DFT-LDA run on Ga₄GeTe₇ (P3̄m1) finished: formation energy per atom = -0.17 eV atom⁻¹
DFT (r2SCAN) run on In₆PAs₅ (Cm) finished: formation energy per atom = -0.39 eV atom⁻¹
r²SCAN+rVV10 run on Sc₂O₃ (C2/m) finished: formation energy per atom = -3.85 eV atom⁻¹; vs experiment: Sc2O3 (Ia-3): formation enthalpy -1906.7 kJ/mol (298 K)
AM05 run on HfSi₂GeO₈ (Cm) finished: formation energy per atom = -2.44 eV atom⁻¹
DFT-LDA run on YSc₄N₅ (R3̄m) (remark: doubtful: it includes the strain energy of another functional's geometry) finished: formation energy per atom = -2.24 eV atom⁻¹
DFT-LDA run on Mo₃Ti₃C₂O₄ (P3̄m1) (remark: doubtful: it includes the strain energy of another functional's geometry) finished: formation energy per atom = -1.22 eV atom⁻¹
DFT (PBE) run on Ti₂PbSrO₆ (P4mm) finished: formation energy per atom = -2.73 eV atom⁻¹
r²SCAN+D3(BJ) run on CuGaI4 (P2/m) finished: formation energy per atom = -0.55 eV atom⁻¹
DFT (PBE) run on NbMo₂Ge₆ (C222) finished: formation energy per atom = -0.18 eV atom⁻¹
PET-OMat-S (machine-learned potential) run on Ta₃Te₅Se (Cm) finished: formation energy per atom = -0.32 eV atom⁻¹
PET-OMat-S (machine-learned potential) run on NiRuGe₄ (R3̄m) finished: formation energy per atom = -0.12 eV atom⁻¹
DFT (PBEsol) run on SnCdPAs (R3m) finished: formation energy per atom = -0.05 eV atom⁻¹
PET-OMAD-S (machine-learned potential) run on SnGe (P6₃mc) finished: formation energy per atom = 0.04 eV atom⁻¹
PBE+D3 run on Ga4Te2SeS (P3m1) finished: formation energy per atom = -0.46 eV atom⁻¹
DFT (PBE) run on CuCoMn₂Ge₂ (P6̄m2) (remark: doubtful: it includes the strain energy of another functional's geometry) finished: formation energy per atom = -0.05 eV atom⁻¹
DFT (PBE) run on NaYZr2O6 (Fm-3m) finished: formation energy per atom = -2.89 eV atom⁻¹
DFT (PBE) run on Zn₂Cd₂MgO₅ (C2/m) finished: formation energy per atom = -1.41 eV atom⁻¹
DFT (PBE) run on Cu₂Co₃Si (P4₃32) finished: formation energy per atom = 0.01 eV atom⁻¹
DFT (PBEsol) run on PdCoB (Ima2) finished: formation energy per atom = -0.08 eV atom⁻¹
DFT (PBE) run on HfZrCa₂O₆ (P4/mmm) finished: formation energy per atom = -3.21 eV atom⁻¹
DFT-LDA run on Ti₂ZrTaN₄ (C2/m) (remark: doubtful: it includes the strain energy of another functional's geometry) finished: formation energy per atom = -2.17 eV atom⁻¹
MACE-MPA-0 (machine-learned potential) run on HfNb2O6 (C222) finished: formation energy per atom = -2.69 eV atom⁻¹
DFT (PBE) run on Ba2PbSnSe6 (P4/mmm) finished: formation energy per atom = -0.77 eV atom⁻¹
PBE+U run on Ni₃NdSr₂O₈ (P4/mmm) finished: formation energy per atom = -2.10 eV atom⁻¹